We ran r2SCAN+rVV10 with HSE06 band edges on I4/mmm Ba2ZrO4(001) on Pnma Ca2Ge(100) and found that its valence offset (film less substrate) is -3.89 eV and its conduction offset (film less substrate) is 0.0243 eV.

We ran r2SCAN+rVV10 on rhombohedral ZnGeO3(0001) covered by face-centered cubic Au(111) and found that its shortest distance across is 2.76 Å and its interface dipole is 0.151 eV.

We ran r2SCAN+rVV10 on Mo(110) on polar orthorhombic hafnia-structured HfO2(210) (remark: this method failed a lab check: a work of adhesion's change between two substrates) and found that its work of separation is 1.78 J/m², its work of adhesion (at most twice the metal's surface energy) is 1.78 J/m² and its contact angle is 118 degrees.

When hexagonal MoTe2(0001) covered by tetragonal CuGaS2(101) is calculated with r2SCAN+rVV10, the work of separation is 0.271 J/m², the shortest distance across is 2.67 Å and the interface dipole is 0.486 eV.

When tetragonal RbAgO(101) covered by tetragonal TiAl(101) is calculated with r2SCAN+rVV10, the shortest distance across is 1.93 Å and the interface dipole is 3.19 eV.

When a SiGe (Ge content 96.875%)/SiGe (Ge content 71.875%) heterostructure on Si(001) is calculated with HSE06 + spin-orbit coupling, the electron barrier from the first layer into the second is -0.116 eV, the hole barrier from the first layer into the second is 0.264 eV, the computed first layer's gap is 0.483 eV and the computed second layer's gap is 0.630 eV.

We ran r2SCAN+rVV10 with HSE06 band edges on cubic GaN(110) grown on orthorhombic CaB2O4(101) and found that its valence offset (film less substrate) is 2.26 eV and its conduction offset (film less substrate) is -1.95 eV.

We ran HSE06 + spin-orbit coupling on ZnO/Mg0.375Cd0.25Zn0.375O on ZnO(0001) and found that its electron barrier from the first layer into the second is -0.125 eV, its computed first layer's gap is 2.47 eV and its computed second layer's gap is 2.67 eV.

We ran r2SCAN+rVV10 on cubic TaC(100) covered by cubic Ti2C(100) and found that its work of separation is 4.68 J/m², its shortest distance across is 2.09 Å and its contact potential is 0.0778 eV.

When Cmc21 Si2N2O(100) on P63mc InN(10-10) is calculated with r2SCAN+rVV10 with HSE06 band edges, the valence offset (film less substrate) is -1.51 eV and the conduction offset (film less substrate) is 4.46 eV.

We ran r2SCAN+rVV10 with HSE06 band edges on 1L-PtSe2/1L-Bi2Te3 and found that its electron barrier from the lower sheet into the upper is 0.983 eV.

We ran r2SCAN+rVV10 on bilayer TeO2 (remark: this method failed a lab check: normal stiffness) and found that its normal stiffness is 96.6 GPa/nm.

We ran DFT (r2SCAN) on La3Ni6Zn5 [Immm, orthorhombic] and found that its density is 7.71 g/cm³, its energy above competing phases is 36 meV/atom, its cohesive energy is 3.70 eV/atom and its states at Fermi level is 0.60 per eV per atom.

When C49-TiSi2 on InGaAs2(110) is calculated with DFT (r2SCAN), the interface energy is 0.505 J/m².

When 1L-CH/1L-BiBrTe is calculated with HSE06 with r2SCAN's spin-orbit shift, the computed lower sheet's gap is 1.41 eV and the computed upper sheet's gap is 4.32 eV.

We ran r2SCAN+rVV10 with HSE06 band edges on trigonal SrMg2Bi2(0001) grown on trigonal SiO2(10-10) and found that its valence offset (film less substrate) is 5.73 eV and its conduction offset (film less substrate) is -1.57 eV.

We ran r2SCAN+rVV10 on cuprite Cu2O(110) covered by orthorhombic VB(010) (remark: this method failed a lab check: work of separation) and found that its work of separation is 4.05 J/m².

When 1L-WSeS/1L-HfSSe is calculated with r2SCAN+rVV10 with HSE06 band edges (remark: this method failed a lab check: barrier for holes), the hole barrier from the lower sheet into the upper is -0.292 eV.

We ran r2SCAN+rVV10 on monoclinic MgV2O6(10-1) covered by fcc Cu(110), fit 4 (remark: this method failed a lab check: work of separation) and found that its work of separation is 1.06 J/m².

We ran r2SCAN+rVV10 on Fm-3m Rb2TeCl6(110) on F-43m InP(110) and found that its work of separation is 0.581 J/m², its shortest distance across is 2.46 Å and its interface dipole is -0.523 eV.

We ran DFT (r2SCAN) on Ga2GeTe [I-42d, tetragonal] and found that its volume is 26.5 Å³/atom.

We ran r2SCAN+rVV10 with HSE06 band edges on 1L-CdCl2/1L-MgAl2Se4 (remark: this method failed a lab check: barrier for holes) and found that its hole barrier from the lower sheet into the upper is 3.60 eV.

We ran DFT (r2SCAN) on Y4Al2O [I4/mmm, tetragonal] and found that its density is 4.19 g/cm³, its energy above competing phases is 81 meV/atom, its cohesive energy is 4.91 eV/atom and its states at Fermi level is 0.33 per eV per atom.

When an InP/InGaAs (In content 50%) heterostructure on InAs0.25P0.75(001) is calculated with HSE06 + spin-orbit coupling, the electron barrier from the first layer into the second is -0.316 eV, the hole barrier from the first layer into the second is -0.425 eV, the computed first layer's gap is 1.30 eV and the computed second layer's gap is 0.555 eV.